Calculated properties

With DFT-r2SCAN, we obtain for LaAg2BiO2S2 [P4mm, no. 99] a static permittivity of 90.6.
Measurements on Al2O3 (phase not stated) find a static permittivity of 9.8 (ceramic). With DFT-r2SCAN, we obtain for alumina [Pbcn, no. 60] a static permittivity of 11.6.